Calculated properties

| compound | space group | case | functional | remark | result |
|---|---|---|---|---|---|
| H<sub>2</sub>O<sub>2</sub>Zn | - | 2D sheet | PBEsol+D3(BJ) | without LO-TO splitting | top zone-centre optical mode 3690 cm^-1 |
| ordered AlAs<sub>0.25</sub>Sb<sub>0.75</sub> | P-4m2 | - | r2SCAN | - | calculated E<sub>g</sub> 1.26 eV |
| In2ClI | P4/mmm | - | HSE06@PBE | - | calculated E<sub>g</sub> 1.27 eV |
| Cl<sub>9</sub>In<sub>5</sub> | R-3c | at a pressure of 6 GPa | LDA | - | effective mass of electrons 0.46 mₑ |